According to G0W0+BSE, orthorhombic As2 Cs1 Mg3 P1 Zn1 in Pmm2 (under biaxial strain of -0.5% in the (010) plane) has a median photon energy of the optical transitions of 4.378 eV. According to r2SCAN+rVV10, Zn<sub>2</sub>PbSrO<sub>2</sub>S<sub>2</sub> in No. 156 (-2.4% uniaxial strain along [11-20]) has a median photon energy of the optical transitions of 6.261 eV, an E<sub>strained</sub> − E<sub>unstrained</sub> of 3.055 meV/atom and a uniaxial stress (+ tensile, − compressive) of -2.076 GPa. According to Hartree-Fock, Bi<sub>2</sub>Ag<sub>3</sub>Na<sub>3</sub> in No. 166 has a median photon energy of the optical transitions of 7.019 eV. At the r2SCAN meta-GGA level, Cu<sub>2</sub>BeGeS<sub>4</sub> in No. 82 (-1.5% biaxial strain in the (001) plane, other dimensions held) shows a median photon energy of the optical transitions of 5.630 eV, an E<sub>strained</sub> − E<sub>unstrained</sub> of 5.399 meV/atom and a mean biaxial stress (tension positive) of -3.174 GPa.